TiNb2Fe2Pd (I4mm)
functional: HSE06
remark: doubtful: the cells may be in different spin or electronic states, so their differences needn't come from the stated change
energy of mixing from Ti3Fe2Pd and Nb3Fe2Pd in the P4/mmm structure: 145.4 meV/atom